formula; space group; system; method; result
face-centered tetragonal indium; -; at 1 GPa; GGA-PBE; "basal-plane ρλ 7.106 10⁻¹⁶ Ω m²; product of resistivity and electron mean free path along the c direction 7.744 10⁻¹⁶ Ω m²"
CoRhAl3; P3m1; -; r²SCAN; "basal-plane ρλ 8.159 10⁻¹⁶ Ω m²; product of resistivity and electron mean free path along the c direction 11.12 10⁻¹⁶ Ω m²; Poisson's ratio (Hill) 0.290; longitudinal sound velocity v_l (polycrystalline) 6.742 km s⁻¹; transverse acoustic velocity v_T in polycrystalline form 3.667 km s⁻¹; θ_D from the mean sound velocity 501.2 K"
Ta₂VN₃; P6̄2m, No. 189; -; GGA-PBEsol; "basal-plane ρλ 25.70 10⁻¹⁶ Ω m²; product of resistivity and electron mean free path along the c direction 24.08 10⁻¹⁶ Ω m²; Poisson's ratio (Hill) 0.260; longitudinal sound velocity v_l (polycrystalline) 6.986 km s⁻¹; transverse acoustic velocity v_T in polycrystalline form 3.978 km s⁻¹; θ_D from the mean sound velocity 598.0 K"
MoTiN₂; P6̄m2, No. 187; on the lattice of HfTiN2; GGA-PBEsol; "basal-plane ρλ 8.721 10⁻¹⁶ Ω m²; product of resistivity and electron mean free path along the c direction 7.952 10⁻¹⁶ Ω m²"
rock-salt niobium carbide; -; +1.5% uniaxial strain along [001], other dimensions held; LDA; "basal-plane ρλ 7.055 10⁻¹⁶ Ω m²; product of resistivity and electron mean free path along the c direction 7.139 10⁻¹⁶ Ω m²; E(ε) − E(0) 5.184 meV per atom; uniaxial tensile stress (negative in compression) 10.27 GPa"
NbWRhAl; P4mm, No. 99; -; r²SCAN; "basal-plane ρλ 9.338 10⁻¹⁶ Ω m²; product of resistivity and electron mean free path along the c direction 18.25 10⁻¹⁶ Ω m²"
hcp Y; P63/mmc; +0.5% biaxial strain in the (0001) plane; GGA-PBEsol; "basal-plane ρλ 14.48 10⁻¹⁶ Ω m²; product of resistivity and electron mean free path along the c direction 6.282 10⁻¹⁶ Ω m²; E(ε) − E(0) 0.404 meV per atom; average in-plane normal stress (+ tensile, − compressive) 0.420 GPa"
alpha-Ti; P63/mmc; -; r²SCAN; "basal-plane ρλ 12.99 10⁻¹⁶ Ω m²; product of resistivity and electron mean free path along the c direction 10.60 10⁻¹⁶ Ω m²"
Ta2RuAl; I4/mmm; on the lattice of Ta2RuCu; r²SCAN; "basal-plane ρλ 8.489 10⁻¹⁶ Ω m²; product of resistivity and electron mean free path along the c direction 4.993 10⁻¹⁶ Ω m²"
Cu; Fm-3m; +0.8% biaxial strain in the (001) plane; GGA-PBEsol; "basal-plane ρλ 6.520 10⁻¹⁶ Ω m²; product of resistivity and electron mean free path along the c direction 6.579 10⁻¹⁶ Ω m²; E(ε) − E(0) 0.380 meV per atom; average in-plane normal stress (+ tensile, − compressive) 0.794 GPa"
Ti2NbRu3; P4/mmm; -; GGA-PBEsol; "basal-plane ρλ 11.30 10⁻¹⁶ Ω m²; product of resistivity and electron mean free path along the c direction 25.21 10⁻¹⁶ Ω m²; Poisson's ratio (Hill) 0.318; longitudinal sound velocity v_l (polycrystalline) 6.338 km s⁻¹; transverse acoustic velocity v_T in polycrystalline form 3.274 km s⁻¹; θ_D from the mean sound velocity 447.0 K"
CsCl-type ruthenium aluminide; -; +1.6% biaxial strain in the (001) plane; optB88-vdW; "basal-plane ρλ 5.886 10⁻¹⁶ Ω m²; product of resistivity and electron mean free path along the c direction 5.368 10⁻¹⁶ Ω m²; average in-plane normal stress (+ tensile, − compressive) 4.822 GPa"